First-principles data

| formula | symmetry | system | theory | magnetic moment per atom [Bohr magnetons per atom] |
|---|---|---|---|---|
| MnSbO3 | C2/c | spins alternating (100) planes | PBEsol+U | 0.00 |